Task: estimate the r2SCAN with semicore states result for an O atom (bonded to 3 Ga at 1.83 to 1.99 Å) in amorphous Ga-Zn oxide (Ga:Zn = 5:1) (defect-free, quenched sample 6) (remark: such values missed their lab check; a learned potential made the glass).
Answer: ¹⁷O C_Q 5.82 MHz

Q: What does DFT (PBEsol) give for the band of the rock of CH3 bonded to N (mixed with the antisymmetric deformation of CH3 bonded to N; the highest in wavenumber of 3 such; one mode per cell) at the reacting site after the step N-Hf(NH2)(NMe2)2* + NH3 → N-Hf(NH2)2(NMe2)* + HNMe2 (earlier: Hf(NMe2)4 binds at N-H and loses NMe2 as HNMe2, then NH3 replaces the grafted group's NMe2 with NH2, releasing HNMe2) on β-Si$_{3}$N$_{4}$(0001) with NH$_{2}$ and NH coverages of 6.0 and 6.0 nm⁻² (supercell cross-section 1.5 nm²) (remark: such values missed their lab check in r2SCAN+rVV10; another conformer than in r2SCAN+rVV10; the product may have lower forms)?
A: The harmonic vibrational frequency is 1222 1/cm.

Q: What does r2SCAN with semicore states give for an O atom (bonded to 1 Ga and 3 Zn at 1.92 to 2.03 Å) in amorphous GaZnO_x (Ga/Zn = 1/2) (pristine, quenched model 5) (remark: such values missed their lab check; a learned potential made the glass)?
A: The ¹⁷O C_Q is 1.81 MHz.

Task: estimate the r2SCAN+rVV10 on r2SCAN geometries result for an additional germanium atom in an amorphous Si-rich SiN:H matrix with 13 atomic percent hydrogen (charge state q = +1, electron chemical potential at midgap, average over the cells' most stable sites) (remark: not checked against measurements; the glass is a bond-switching model; an electronic state is unsure).
Answer: solution energy relative to bulk Ge 2.15 eV and E$_{sol}$ vs. isolated Ge atom -1.91 eV

Task: estimate the DD-RSH-CAM result for Sc$_{\mathrm{Nb}}$ in trigonal lithium metaniobate (remark: this charge state isn't settled).
Answer: Sc–O nearest-neighbour bond length for charge +4 1.91 angstrom, Sc dopant offset from the lattice site at q = +4 0.57 angstrom, Sc–O nearest-neighbour bond length for charge +2 1.94 angstrom, Sc dopant offset from the lattice site at q = +2 0.63 angstrom, Sc–O nearest-neighbour bond length for charge +1 1.94 angstrom and Sc dopant offset from the lattice site at q = +1 0.57 angstrom

Q: What does r2SCAN+rVV10 on rescaled rev-vdW-DF2 geometries give for Al-doped W(100) (one substitutional Al in the topmost layer) (remark: the same calculation in rev-vdW-DF2 missed its lab check on pure metals)?
A: The substitutional energy of Al at the W site (μ_Al and μ_W from the pure solids) is -1.39 eV and the segregation energy relative to the equivalent site 4.6 Å below the surface (negative if this site is favored) is -1.85 eV.

Task: estimate the rev-vdW-DF2 result for the band of the skeletal bend at CH bonded to two C and Hf (the lower in wavenumber of 2 such; 4 modes per cell) at the reacting site after the step O-H* + HfCp2Me2 → O-Hf(C5H5)2Me* + CH4 on α-cristobalite SiO2(101) with 4.9 single silanols per nm² (1.6 nm² cell) (remark: not checked against measurements; the product may have lower forms).
Answer: absolute IR intensity A per cell (E-field perpendicular to the surface) 0.8 km/mol

Task: estimate the ωB97M-V/SMD//B3LYP-D4 result for the wet-etch step in which HCl in water breaks the In-N bond of the InN cluster model InF$_{2}$(H$_{2}$O)-NHIn(OH)$_{2}$(H$_{2}$O) (3 more waters included explicitly, 1 mol dm⁻³ etchant with its components already associated, metal first takes up the new ligand) (remark: this method missed its lab check; includes the metal's uptake of water; the metal may hold too few waters; forms with a further bridge, which can be much lower, were left out).
Answer: G(reactant complex) − G(separated reactants) at 25 °C -104.0 kJ/mol, Gibbs free energy of the first transition state (In-Cl bond formation) relative to the separated reactants at 25 °C -84.0 kJ/mol, Gibbs free energy of the intermediate (bond intact, new non-water ligand on the metal) relative to the separated reactants at 25 °C -127.6 kJ/mol, ΔG(TS2, In–N cleavage + H transfer) vs. separated reactants at 25 °C -51.9 kJ/mol and free energy of the product complex with respect to the isolated reactants at 25 °C -126.9 kJ/mol

Task: estimate the DFT (PBEsol) result for the band of the Si-O stretch of OH bonded to Si (3 modes per cell) at the reacting site before the step O-H* + HfCl4 → O-HfCl3* + HCl on Si(100)-(2×1) surface made up of H–Si–Si–OH dimers with all OH groups on one side of the row (supercell cross-section 1.2 nm²).
Answer: bond length averaged over the stretching bonds 1.677 angstrom

Task: estimate the ωB97M-V//ωB97X-D3(BJ) result for the gas-phase dissociation TiCl3(dmae)⁻ → TiCl2(dmae)⁻ + Cl (dmae: 2-dimethylaminoethoxo) (remark: not checked against measurements; far from the other functionals).
Answer: dissociation energy at 0 K 4.79 eV

Q: What does rev-vdW-DF2 give for the reaction CH3C(O)2CHC(CH2)O* + O* → CH3C(O)2CHC(CH)O* + OH* on Rh(100) (remark: not checked against measurements)?
A: The reaction energy for separately adsorbed reactants and products is 0.26 eV.

Task: estimate the DD-r2SCAN result for a vacancy of S in 2H-MoS2 (P63/mmc) (net spin 0 μB at charge 0 and 1 μB at charge -1) (remark: may be a broken-symmetry spin state; such values missed their lab check).
Answer: E$_{em}$^vert (e⁻ capture, initial q = 0) 0.53 eV, vertical photoionization energy for electron emission from charge state -1 0.70 eV, classical (Franck-Condon) emission energy for radiative hole capture at charge -1 0.66 eV and optical ionization energy (vertical) for hole detrapping from charge 0 0.83 eV

Task: estimate the DFT (r2SCAN) result for InGaZnO4 (R3m) with Y on 6.25% of the Zn sites (7.7×10²⁰ cm⁻³) (crystal with Ga and Zn in separate layers, periodic array of neutral dopants, at the undoped r2SCAN lattice, no spin-orbit coupling) (remark: the same calculation in HSE06 missed its lab check).
Answer: Fermi level position above the VBM 2.813 eV, optical band gap widening 1.072 eV, electron conductivity effective mass 0.394 m_e and bare plasma energy 1.64 eV

Task: estimate the r2SCAN-D4/SMD//B3LYP-D4 result for oxidation of the Si-H bond of Si(OSiH$_{3}$)(SiH$_{3}$)$_{2}$-H by H$_{2}$O$_{2}$ in aqueous HCl-containing solution, Si(OSiH$_{3}$)(SiH$_{3}$)$_{2}$-H modelling native SiOx on Si (+3 explicit H2O, [preassociated etchant] = 1 M, stepwise oxidation) (remark: this method missed its lab check; the change with temperature is unreliable).
Answer: log10 of the per-bond transition state theory rate in s⁻¹ at 80 °C with 1 M preformed etchant complex -2.9

Task: estimate the RPBE on r2SCAN geometries result for amorphous Cu$_{50}$Zr$_{50}$ with one added Pd atom (largest interstitial voids as initial sites, relaxed, arithmetic mean over sites) (remark: the same calculation in r2SCAN missed its lab check; a learned potential made the glass; other atoms move most in some hops; single hops understate the barrier to diffusion).
Answer: minimum single-hop barrier 0.60 eV

Q: What does r2SCAN+rVV10 give for the ligand transfer F* + SiCl4 → Cl* + SiFCl3, which hands Cl to a top Ga atom (originally bonded to 5 F; already with 1 Cl in place of as many F) on GaF3(01-12) at its fivefold site (2.01 nm² cell) (remark: other bonds change too; the saddle covers only a later part of the step)?
A: The Cl-Ga separation at the saddle point (bond formed in the reaction) is 2.33 angstrom, the Si-F separation at the saddle point (bond formed in the reaction) is 1.67 angstrom, the interatomic Si-Cl distance in the activated complex (bond cleaved by the reaction) is 2.54 angstrom, the interatomic F-Ga distance in the activated complex (bond cleaved by the reaction) is 1.95 angstrom and the lower bound on the imaginary frequency of the first-order saddle point is 87 1/cm.

Task: estimate the DFT (LDA) result for an AbbA BccB bilayer of GaSe-type Ga$_{2}$SSe with an Se/Se interface, atomic planes S-Ga-Ga-Se-Se-Ga-Ga-S from the bottom (stacking listed bottom to top, anions in uppercase) (remark: not checked against measurements).
Answer: interlayer distance between facing atomic planes 3.138 angstrom, change in electrostatic potential from the bottom vacuum to the top vacuum -28.7 mV, interlayer C-mode frequency (rigid-layer approximation) 14.5 1/cm, layer-breathing phonon frequency with the layers treated as rigid 26.8 1/cm and site-averaged interlayer electrostatic potential difference φ$_{upper}$ − φ$_{lower}$ -29.2 mV

Q: What does r2SCAN+rVV10 give for H-saturated Ge(110) (one H bonded to each top Ge atom) after 0.7 HCl per nm² have been adsorbed (1.36 nm^2 surface supercell) (remark: a rebuilt layer, which a real surface needn't reach)?
A: The mean Bader charge of added Cl bonded to 1 Ge is -0.58 e and the r(Cl-Ge), average bond length for added Cl atoms bonded to 1 Ge is 2.208 angstrom.

Q: What does DFT (r2SCAN) give for Ag hopping between interstitial positions in sphalerite (zinc monosulfide) (path: the lowest for long-range travel, charge +1) (remark: a rival form or path lies close; an unconfirmed saddle; not checked against measurements)?
A: The diffusion barrier at -1.5% volume change under isotropic (hydrostatic) strain is 0.294 eV, the diffusion barrier at +1.5% volume change under isotropic (hydrostatic) strain is 0.235 eV, the activation energy for migration in the most favorable orientation, (001) biaxial strain of -2% is 0.299 eV and the lowest migration barrier over all orientations with uniaxial stress along [110] giving -1% strain is 0.258 eV.

Q: What does rev-vdW-DF2 give for RhF$_{6}$ on Si-terminated MnP-type RhSi(011) (cell axes b < a < c) pre-covered with 12.6 Si/nm² (cell cross-section 1.58 nm^2) (remark: the surface itself rearranges; the layer rearranges into a higher form than its reference, and a lower one may exist; an adsorbed state may be short-lived; it may split as it lands; the search may have missed a lower arrangement of the layer)?
A: The q$_{Bader}$(ads) is -3.07 e, the adsorption-induced work function shift Δφ is 1.00 eV and the highest unscaled harmonic adsorbate frequency ω$_{max}$ is 600 1/cm.

Q: What does LAK with a full core hole on r2SCAN geometries give for an O atom (neighbours Ga at 1.85 Å (which has 4 O), In at 2.07 Å (6 O), In at 2.18 Å (6 O), In at 2.39 Å (6 O)) in amorphous In-Ga oxide (In:Ga = 2:1) (defect-free, quenched sample 7, 1 eV broadening, energy scale calibrated to ZnO's measured peak) (remark: not checked against measurements; a learned potential made the glass)?
A: The X-ray absorption cross-section σ at O K-edge peak 1 of 3 is 0.91 Mb, the maximum cross-section σ$_{max}$ of O K-edge absorption peak 2 of 3 is 0.86 Mb and the σ$_{abs}$ at the 3rd of 3 O K-edge peaks is 0.32 Mb.

Q: What does rev-vdW-DF2 give for an ordered monolayer of the phosphonic acid C6H2F5O3P (R-PO(OH)2 → RPO3H* + ½ H2, R = pentafluorophenyl) on bare Au(111) (3.43 molecules per nm², 2 per cell) (remark: this kind of calculation missed its lab check; such changes were mostly too negative; without the herringbone reconstruction)?
A: The ΔΦ is 0.66 eV.

Q: What does r2SCAN+rVV10 give for layered hexagonal AlN co-doped with 12.5 cat% Li and 25 cat% Si, held flat (zero external stress, random alloy modelled by one Al$_{30}$Si$_{12}$Li$_{6}$N$_{48}$ SQS) (remark: not checked against measurements)?
A: The unit-cell edge length a is 3.286 angstrom and the c is 4.053 angstrom.

Task: estimate the PBEsol ΔSCF on r2SCAN+rVV10 geometries result for a Hf atom (bonded to 4 N, and to O and F of the surface) of intact adsorbed Hf(NMe2)4 on fluorinated monoclinic HfO2(001), with 7.6 bridging F per nm² (coverage 0.95 per nm²) (remark: not checked against measurements; one of several forms of this termination; the surface is metastable, as it has a lower form; less sure for a transition metal in a compound).
Answer: Hf 4f7/2 core-level shift referenced to Hf bound to 4 N in gaseous TDMAH 1.33 eV

Task: estimate the r2SCAN with HSE06 band edges result for Sr$_{\mathrm{Zr}}$ in zirconium(IV) silicate (ZrSiO$_{4}$) (I4$_{1}$/amd) (atoms exchanged with reservoirs of the pure elements) (remark: not checked against measurements).
Answer: formation energy ΔE$_{f}$ with the Fermi level at the center of the bandgap 4.64 eV and stable charge state q at midgap E$_{F}$ -2 e

Task: estimate the r2SCAN+rVV10 result for the band of the umbrella of CH3 bonded to Si (2 modes per cell) at the reacting site after the step SiMe3(NMe2) → SiMe3* + NMe2* on bare (100) surface of MgO (supercell cross-section 1.4 nm²) (remark: such values missed their lab check in r2SCAN+rVV10; the product may have lower forms).
Answer: min. harmonic freq. in the band 1265 1/cm and maximum harmonic wavenumber among the band's modes 1271 1/cm

Task: estimate the RPBE//r2SCAN+rVV10 result for the reaction N(g) → N(surface) on initially bare Ir(100), after adsorbing 13.6 N per nm² (1.18 nm² cell) (remark: r2SCAN+rVV10 missed its lab check; a rebuilt layer, which a real surface needn't reach).
Answer: mean ΔE$_{rxn}$ from zero up to this coverage -4.23 eV

Task: estimate the rev-vdW-DF2 result for SiCl$_{4}$ on Si-precovered (11.8 nm⁻²), Si-terminated TaSi$_{2}$(10$\bar{1}$2) (cell cross-section 1.53 nm^2).
Answer: max. Cl-Si bond length (adsorbate) 2.04 angstrom

Task: estimate the rev-vdW-DF2 result for the transition-state structure for S diffusing into NbSi$_{2}$(10$\bar{1}$2) (Si termination) (1.0 S/nm², most stable subsurface site at depth ≤ 2.15 Å ↔ most stable site at depth 2.15–4.3 Å) (remark: the saddle leads to a state with a displaced host atom).
Answer: vibrational wavenumber of S in the frozen host (lower of two modes normal to the path) 278 1/cm and upper transverse-mode frequency of sulfur in the rigid-lattice approximation 307 1/cm

Task: estimate the DFT (r2SCAN) result for amorphous Ru$_{37}$Ta$_{37}$N$_{26}$ with one added Ga atom (largest interstitial voids as initial sites, relaxed, arithmetic mean over sites) (remark: this method missed its lab check; a learned potential made the glass; other atoms move most in some hops; single hops understate the barrier to diffusion).
Answer: minimum single-hop barrier 1.33 eV and E$_{sol}$ at the saddle point of the easiest hop, referenced to bulk Ga 2.11 eV

Q: What does PBEsol on r2SCAN+rVV10 geometries give for SrTiO$_{3}$ (perovskite, 8 f.u. cell, 4 Ba in place of Sr) (one quasi-random cell, (110) film at 0% biaxial strain, space group Cc, pseudocubic axes a ≤ b) (remark: not checked against measurements; for one orientation of the dopants)?
A: The mean Born dynamical charge of titanium in the a direction is 6.66 e, the average Born dynamical charge of Ti along b is 6.66 e, the mean Z*$_{cc}$(Ti) is 6.66 e, the mean Born dynamical charge of oxygen in the a direction is -3.11 e, the average Born dynamical charge of O along b is -3.11 e and the mean Z*$_{cc}$(O) is -3.11 e.

Q: What does r2SCAN on r2SCAN+rVV10 geometries give for the reaction Ti-O + NH3 → Ti-NH2 + H-O of one molecule with one Ti-O bond in a-TiSi$_{2}$O$_{6}$ (one bond chosen as representative, 1.79 Å long, coordination 5 O at the attacked Ti and 2 Ti at the leaving O, angle at that O 120°) (remark: the same calculation in r2SCAN+rVV10 missed its lab check on reaction energies; a learned potential made the glass; other bonds change too; the search is unsure in glasses with a metal; the attacked bond doesn't fully break)?
A: The net reaction energy E$_{rxn}$ (reference: molecule in vacuum and empty glass matrix, negative values favorable) is 0.66 eV.